{"compound": "SiH₃(NiPr₂) on a fluorinated β-Ga₂O₃(010) slab with 2.9 terminal and 8.7 bridging F per square nanometre", "system": "coverage 0.73 per nm², intact", "method": "ωB97M-V//r2SCAN+rVV10", "remark": "not checked against measurements; the surface is metastable, as it has a lower form; at best metastable, as a reacted form is lower in r2SCAN+rVV10", "E_ads (negative for stable adsorption) [eV]": -1.30}
{"compound": "AlFI₂/Al₃Ti(110) (Al-terminated)", "method": "r2SCAN+rVV10//rev-vdW-DF2", "remark": "the same calculation in rev-vdW-DF2 missed its lab check", "adsorption energy (negative values indicate binding) [eV]": -2.55, "formation energy referenced to solid Al and gas-phase HF, HI and H₂ [eV]": -5.70}
{"compound": "MoBr4 adsorbed on Si-terminated Mo3Si(110)", "method": "optB88-vdW//rev-vdW-DF2", "remark": "the same calculation in rev-vdW-DF2 missed its lab check", "adsorption energy (negative values indicate binding) [eV]": -3.52, "ΔEf (vs. Mo(s), HBr(g), H₂(g)) [eV]": -4.69}
{"compound": "Al(C₂H₅)₂Cl adsorbate on the Al/Rh-terminated RhAl(110) facet", "method": "rev-vdW-DF2", "remark": "this method missed its lab check", "adsorption energy (negative values indicate binding) [eV]": -1.80, "formation energy referenced to solid Al and gas-phase CH₄, HCl and H₂ [eV]": -0.07}
{"compound": "H₂O* on O-precovered Ru(0001), 3.9 O nm⁻²", "system": "1.02 nm² cell", "method": "rev-vdW-DF2", "remark": "this method missed its lab check on clean surfaces", "adsorption energy (negative values indicate binding) [eV]": -0.85, "E_ads − E_ads(clean surface), positive if weaker [eV]": -0.24}
{"compound": "TiCl₄ adsorbed on a fluorinated α-Al₂O₃(11̄02) surface bearing 8.2 terminal F/nm² and 8.2 bridging F/nm²", "system": "coverage 0.82 per nm², intact", "method": "r2SCAN+rVV10", "remark": "not checked against measurements; the surface is metastable, as it has a lower form; at best metastable, as a reacted form is lower in r2SCAN+rVV10; a bond of the surface opens", "E_ads (negative for stable adsorption) [eV]": -1.68}
{"compound": "PH₃ adsorbed on the chlorine-terminated Si₀.₅Ge₀.₅(100) surface with a (2×1) dimer reconstruction and a single Cl on each dimer atom", "system": "coverage 0.82 per nm², intact", "method": "RPBE-D3//r2SCAN+rVV10", "remark": "not checked against measurements; one random arrangement of the alloy", "E_ads (negative for stable adsorption) [eV]": -0.15}
{"compound": "Mo(NtBu)2(NMe2)2 adsorbed on α-cristobalite SiO2(101) with 4.9 single silanols per nm²", "system": "coverage 0.61 per nm², intact", "method": "RPBE-D3//r2SCAN+rVV10", "remark": "the same calculation in r2SCAN+rVV10 missed its lab check", "E_ads (negative for stable adsorption) [eV]": -1.12}